Computed values

Within LDA, a (010)-oriented surface of VCoSi (Pnma) (t_film = 3.5 Å) is found to have a work function φ of 4.9 eV. Within PBE, a (010)-oriented surface of Ni₂GeSi (Pmc2₁) (t_film = 5.7 Å) is found to have a work function φ of 4.4 eV. The (11-20) surface of TaSiC2 (P63mc) (6.4 Å film) was studied in PBEsol, where its work function φ equals 4.0 eV. A (001)-oriented surface of MnS₂ (Pa3̄) (t_film = 10.9 Å) was studied in r²SCAN, where its work function φ equals 4.6 eV. A (100)-oriented surface of NiSi₂P₃ (Imm2) (t_film = 10.5 Å) was studied in optB86b-vdW, where its work function φ equals 5.4 eV. A (001)-oriented surface of anti-rutile Ti₂N (t_film = 4.6 Å) was studied in r²SCAN, where its work function φ equals 3.4 eV. Within revPBE, a (110)-oriented surface of B2 NiMn (Pm3̄m) (t_film = 4.1 Å) is found to have a work function φ of 4.1 eV. Within RPBE, a (100)-oriented surface of AgCoAl (I4mm) (t_film = 8.7 Å) is found to have a work function φ of 3.9 eV. Within PBE, a (0001) film of Ag (about 10 Å thick, with Al for the outermost Ag) is found to have a work function φ of 4.0 eV. Within PBEsol, a (112̄0)-oriented surface of AgCuAl₃ (P3m1) (t_film = 4.2 Å) is found to have a work function φ of 4.5 eV. A (101̄0)-oriented surface of NaLi₆Sc (R3̄m) (t_film = 7.2 Å) was studied in PBEsol, where its work function φ equals 2.8 eV. Within PBE, a (100)-oriented surface of ZrTiSi₂ (Pmn2₁) (t_film = 5.6 Å) is found to have a work function φ of 3.9 eV.